Computed values

compound, case, theory, remark, result
Si dangling bond backed by two C and one N near the nitrided SiO₂/4H-SiC(112̄0) interface, "0.6 Å into the 4H-SiC from interface 2, total charge 0, reaction: Si-H + H2O → Si-OH + H2", HISS + transition-state theory with a kT/h prefactor, one path at one site in one model; an end point may not be fully relaxed; not checked against measurements, "base-10 logarithm of the zero-point-corrected forward rate in s⁻¹ at 125 °C 5.5; base-10 logarithm of the zero-point-corrected forward rate in s⁻¹ at 400 °C 8.8; log10 of the reverse-reaction rate per second with zero-point vibrational energy correction, 125 °C -21.2; log10 of the reverse-reaction rate per second with zero-point vibrational energy correction, 400 °C -7.0"
SiO2 on Si0.75Ge0.25(001) strained to Si, "Si dangling bond (backed by two Si and one Ge, a centre of the Pb family) near the interface, 0.9 Å into the Si0.75Ge0.25 from interface 1, total charge 0, reaction: Si-H + HCl → Si-Cl + H2", RPBE + transition-state theory with a kT/h prefactor, one path at one site in one model; not checked against measurements, "base-10 logarithm of the zero-point-corrected forward rate in s⁻¹ at 125 °C 3.5; base-10 logarithm of the zero-point-corrected forward rate in s⁻¹ at 400 °C 7.6; log10 of the reverse-reaction rate per second with zero-point vibrational energy correction, 125 °C -7.7; log10 of the reverse-reaction rate per second with zero-point vibrational energy correction, 400 °C 1.0"
near-interfacial nitrogen vacancy in the Al₂O₃/Al₀.₂₅Ga₀.₇₅N(0001) system, "1.5 Å into the Al0.25Ga0.75N from interface 1, the Ga face, (0001), of Al0.25Ga0.75N against Al2O3, total charge +2, reaction: H in the N vacancy → the vacancy + H on a nearby anion", HISS + transition-state theory with a kT/h prefactor, one path at one site in one model; not checked against measurements, base-10 logarithm of the zero-point-corrected forward rate in s⁻¹ at 125 °C -11.9; base-10 logarithm of the zero-point-corrected forward rate in s⁻¹ at 400 °C -1.5
a Si dangling bond (backed by two Si and one O) near the interface of HfO2/SiO2 on Si(001), "0.6 Å into the Si from interface 1, the upper (001) face of Si against SiO2, total charge 0, reaction: Si• + HCl → Si-Cl + H", RPBE + transition-state theory with a kT/h prefactor, "one path at one site in one model; the released atom ends up bonded, not free; not checked against measurements", base-10 logarithm of the zero-point-corrected forward rate in s⁻¹ at 125 °C 9.5; base-10 logarithm of the zero-point-corrected forward rate in s⁻¹ at 400 °C 11.1
O-vacancy defect near the interface of an amorphous Al₂O₃ film on amorphous In₃GaZn₂O₈, "2.2 Å into the amorphous Al2O3 from interface 1, total charge +1, reaction: H in the O vacancy → the vacancy + H on a nearby anion", r²SCAN + transition-state theory with a kT/h prefactor, "one path at one site in one model; an end point may not be fully relaxed; more than one step, with one saddle converged; the path dips below its start; the reactants have a lower arrangement; not checked against measurements", base-10 logarithm of the zero-point-corrected forward rate in s⁻¹ at 125 °C -17.7; base-10 logarithm of the zero-point-corrected forward rate in s⁻¹ at 400 °C -5.0
a Si dangling bond (backed by two Si and one O) near the interface of HfO2 on Si(001), "0.6 Å into the Si from interface 2, the lower (001) face of Si against HfO2, total charge 0, reaction: Si-H → bare Si + H in a nearby bond", RPBE + transition-state theory with a kT/h prefactor, one path at one site in one model; the same calculation in HSE06 missed its lab check, "base-10 logarithm of the zero-point-corrected forward rate in s⁻¹ at 125 °C -17.2; base-10 logarithm of the zero-point-corrected forward rate in s⁻¹ at 400 °C -4.6; log10 of the reverse-reaction rate per second with zero-point vibrational energy correction, 125 °C 8.3; log10 of the reverse-reaction rate per second with zero-point vibrational energy correction, 400 °C 10.4"
an O vacancy near the interface of monoclinic HfO2(001) on amorphous SiO2, "6.0 Å into the amorphous SiO2 from interface 1, total charge 0, reaction: Si-Si + H2 → Si-H + H-Si", r²SCAN+rVV10 + transition-state theory with a kT/h prefactor, one path at one site in one model; an end point may not be fully relaxed; the path dips below its start; the reactants have a lower arrangement; not checked against measurements, base-10 logarithm of the zero-point-corrected forward rate in s⁻¹ at 125 °C -18.0; base-10 logarithm of the zero-point-corrected forward rate in s⁻¹ at 400 °C -5.1
O vacancy near the SiO₂/Si(001) interface (model 2), "1.4 Å into the Si from interface 1, total charge 0, reaction: Si-Si + H2 → Si-H + H-Si", HISS + transition-state theory with a kT/h prefactor, one path at one site in one model; may include a change elsewhere in the stack; the reactants have a lower arrangement; not checked against measurements, base-10 logarithm of the zero-point-corrected forward rate in s⁻¹ at 125 °C -16.4; base-10 logarithm of the zero-point-corrected forward rate in s⁻¹ at 400 °C -4.2
O-vacancy defect near the interface of an amorphous ZrO₂ film on amorphous Al₂O₃, "5.4 Å into the amorphous ZrO2 from interface 1, total charge +1, reaction: H in the O vacancy → the vacancy + H on a nearby anion", HSE06 + transition-state theory with a kT/h prefactor, one path at one site in one model; not checked against measurements, base-10 logarithm of the zero-point-corrected forward rate in s⁻¹ at 125 °C -13.2; base-10 logarithm of the zero-point-corrected forward rate in s⁻¹ at 400 °C -2.3
O-vacancy defect near the interface of an amorphous HfO₂ film on amorphous InGa₃Zn₂O₈, "1.4 Å into the amorphous InGa3Zn2O8 from interface 1, total charge +1, reaction: H in the O vacancy → the vacancy + H on a nearby anion", r²SCAN + transition-state theory with a kT/h prefactor, one path at one site in one model; not checked against measurements, "base-10 logarithm of the zero-point-corrected forward rate in s⁻¹ at 125 °C 4.2; base-10 logarithm of the zero-point-corrected forward rate in s⁻¹ at 400 °C 8.0; log10 of the reverse-reaction rate per second with zero-point vibrational energy correction, 125 °C -1.5; log10 of the reverse-reaction rate per second with zero-point vibrational energy correction, 400 °C 4.6"
O-vacancy defect near the interface of an amorphous HfO₂ film on amorphous In₃GaZn₂O₈, "1.2 Å into the amorphous HfO2 from interface 2, total charge +2, reaction: H in the O vacancy + H on a nearby anion → the vacancy + H2", HISS + transition-state theory with a kT/h prefactor, one path at one site in one model; an end point may not be fully relaxed; may include a change elsewhere in the stack; the reactants have a lower arrangement; not checked against measurements, base-10 logarithm of the zero-point-corrected forward rate in s⁻¹ at 125 °C 4.4; base-10 logarithm of the zero-point-corrected forward rate in s⁻¹ at 400 °C 8.1
regular Si–O bond near the interface between amorphous InGaZnO₄ and amorphous SiO₂ on top of it, "0.4 Å into the amorphous InGaZnO4 from interface 1, total charge 0, reaction: Si-O + H2 → Si-H + H-O", HSE06 + transition-state theory with a kT/h prefactor, one path at one site in one model; not checked against measurements, "base-10 logarithm of the zero-point-corrected forward rate in s⁻¹ at 125 °C -8.5; base-10 logarithm of the zero-point-corrected forward rate in s⁻¹ at 400 °C 0.4; log10 of the reverse-reaction rate per second with zero-point vibrational energy correction, 125 °C -8.6; log10 of the reverse-reaction rate per second with zero-point vibrational energy correction, 400 °C 0.4"
near-interface oxygen vacancy in the a-Al₂O₃/ZnO(112̄0) stack, "0.5 Å into the ZnO from interface 1, total charge 0, reaction: the O vacancy + H2 → 2 H on its cations", r²SCAN+rVV10 + transition-state theory with a kT/h prefactor, one path at one site in one model; the H2 is bound to the site; not checked against measurements, "base-10 logarithm of the zero-point-corrected forward rate in s⁻¹ at 125 °C 5.5; base-10 logarithm of the zero-point-corrected forward rate in s⁻¹ at 400 °C 8.8; log10 of the reverse-reaction rate per second with zero-point vibrational energy correction, 125 °C -3.8; log10 of the reverse-reaction rate per second with zero-point vibrational energy correction, 400 °C 3.3"
Si dangling bond with two Ge back bonds and one O back bond near the interface between a HfO₂/SiO₂ stack and Si₀.₇₅Ge₀.₂₅(001) strained to the Si lattice constant, "0.4 Å into the Si0.75Ge0.25 from interface 4, the lower (001) face of Si0.75Ge0.25 against SiO2, total charge 0, reaction: Si-H + H′2 → Si-H′ + HH′", HSE06 + transition-state theory with a kT/h prefactor, one path at one site in one model; the reactants have a lower arrangement; this method missed its lab check, base-10 logarithm of the zero-point-corrected forward rate in s⁻¹ at 125 °C -8.0; base-10 logarithm of the zero-point-corrected forward rate in s⁻¹ at 400 °C 0.8
O-vacancy defect near the interface of an amorphous Al₂O₃ film on amorphous InGaZn₄O₇, "0.2 Å into the amorphous Al2O3 from interface 1, total charge 0, reaction: the O vacancy + H2 → 2 H on its cations", r²SCAN + transition-state theory with a kT/h prefactor, one path at one site in one model; not checked against measurements, "base-10 logarithm of the zero-point-corrected forward rate in s⁻¹ at 125 °C 6.2; base-10 logarithm of the zero-point-corrected forward rate in s⁻¹ at 400 °C 9.1; log10 of the reverse-reaction rate per second with zero-point vibrational energy correction, 125 °C -4.6; log10 of the reverse-reaction rate per second with zero-point vibrational energy correction, 400 °C 2.8"
regular Si-O bond near the interface of orthorhombic Hf0.5Zr0.5O2(100) on amorphous SiO2, "0.6 Å into the amorphous SiO2 from interface 1, total charge 0, reaction: among the atoms of Si-O + HF, a step that breaks Hf-O, Hf-O, Si-O, Si-F and O-H and forms Hf-O, Hf-O, Si-F, Si-O and O-H", r²SCAN + transition-state theory with a kT/h prefactor, "one path at one site in one model; a more direct path may be much lower; may include a change elsewhere in the stack; more than one step, with one saddle converged; not checked against measurements", "base-10 logarithm of the zero-point-corrected forward rate in s⁻¹ at 125 °C -13.6; base-10 logarithm of the zero-point-corrected forward rate in s⁻¹ at 400 °C -2.5; log10 of the reverse-reaction rate per second with zero-point vibrational energy correction, 125 °C 10.8; log10 of the reverse-reaction rate per second with zero-point vibrational energy correction, 400 °C 11.9"